First-principles data

At the r²SCAN+rVV10 level, one molybdenum adatom on a 1×1 commensurate palladium overlayer two atomic layers thick on Cu(100) (remark: not checked against measurements; the search for paths was incomplete; a lower site may have been missed; it may sink or react before it hops; the adatom is partly embedded, or the surface buckles under it; probably depends on the cell's size; functionals disagree on its spin; the added element's arrangement is assumed) shows a barrier for exchange with a surface atom of 0.205 eV.

According to RPBE, an isolated Mo adatom on Ta(110) with 25% Ge in the top layer (remark: not checked against measurements; a lower route may have been missed; a lower site may have been missed; the adatom is metastable, as it's lower once it enters or rearranges the surface; it may sink or react before it hops; the clean slab's structure differs between functionals; the added element's arrangement is assumed) has a barrier for exchange with a surface atom of 0.514 eV.